With DFT-HSE06, we obtain for a (110)-oriented Ca₂RuRhO₆ surface in C2/m (11.9 Å thick) an electronic density of states near the Fermi level (within about 0.2 eV) of 0.099 states/eV per atom, a spin polarization near E_F of -100 % and a maximum site-projected spin moment of 1.309 μ_B.
Calculations on a (100)-oriented CaFeO₂Cl surface in C2/m (4.7 Å thick) with DFT-PBEsol (remark: not the ground state) yield an electronic density of states near the Fermi level (within about 0.2 eV) of 0.709 states/eV per atom, a spin polarization near E_F of -76.50 % and a maximum site-projected spin moment of 2.641 μ_B.
Calculations on a (112̄0) slab of Pt₂ZnGe₂ (roughly 9 angstroms thick, using the ordered phase's crystallographic axes, outermost platinum atoms replaced by silver) with HISS yield an electronic density of states near the Fermi level (within about 0.2 eV) of 0.329 states/eV per atom.
Calculations on a (112̄0)-oriented BaAgZn₂ surface in R3̄m (6.7 Å thick) with DFT-HSE06 yield an electronic density of states near the Fermi level (within about 0.2 eV) of 0.507 states/eV per atom.
Calculations on a (112̄0)-oriented Zr₂TaMoC₄ surface in R3m (4.8 Å thick) with r²SCAN+SOC yield an electronic density of states near the Fermi level (within about 0.2 eV) of 0.344 states/eV per atom.
With LDA (VWN), we obtain for the (110) surface of VMo in Pm-3m (12.9 Å film) an electronic density of states near the Fermi level (within about 0.2 eV) of 0.905 states/eV per atom.
Calculations on Nb₂GaC MAX phase with DFT-PBEsol yield an electronic density of states near the Fermi level (within about 0.2 eV) of 0.428 states/eV per atom.
With SCAN+rVV10, we obtain for a (101)-oriented VRuAg₂ surface in P4/nmm (8.6 Å thick) an electronic density of states near the Fermi level (within about 0.2 eV) of 0.449 states/eV per atom.
With TM, we obtain for a 2D sheet of Ni₂SnTe₂ in P6₃/mmc (thickness 1 layer) an electronic density of states near the Fermi level (within about 0.2 eV) of 0.523 states/eV per atom.
Calculations on the (110) surface of Y5InAl4 in P4/mmm (10.1 Å film) with SOGGA yield an electronic density of states near the Fermi level (within about 0.2 eV) of 0.592 states/eV per atom.
With HISS, we obtain for gamma′-Pt₃Al an electronic density of states near the Fermi level (within about 0.2 eV) of 0.526 states/eV per atom and an average band velocity magnitude at E_F of 4.736 10⁵ m/s.
Calculations on the (100) surface of Sc2Zn in I4/mmm (8.1 Å film) with HISS yield an electronic density of states near the Fermi level (within about 0.2 eV) of 0.698 states/eV per atom.
With DFT (LDA), we obtain for HfInSe2 in R3m an electronic density of states near the Fermi level (within about 0.2 eV) of 0.415 states/eV per atom and an average band velocity magnitude at E_F of 4.960 10⁵ m/s.
Calculations on a (110)-oriented Zr₂FeIn surface in P4/mmm (6.7 Å thick) with DFT-HSE06 yield an electronic density of states near the Fermi level (within about 0.2 eV) of 0.419 states/eV per atom and a spin polarization near E_F of 13.31 %.
Calculations on a (001) slab of MnAl₂Ge (roughly 8 angstroms thick, using the ordered phase's crystallographic axes, outermost aluminum atoms replaced by thallium) with MS1 yield an electronic density of states near the Fermi level (within about 0.2 eV) of 0.531 states/eV per atom, a spin polarization near E_F of -42.14 % and a maximum site-projected spin moment of 2.774 μ_B.
Calculations on the (110) surface of Pt3Cu in P4/mmm (9.7 Å film) with HISS yield an electronic density of states near the Fermi level (within about 0.2 eV) of 0.653 states/eV per atom.